Calculated properties

Formula; Space group; Case; Method; Calculated E_g [eV]
Au-Ag compound Au8Ag3; C2/m, monoclinic; +3% (001) biaxial strain, out-of-plane dimension fixed; HSE06; 0.00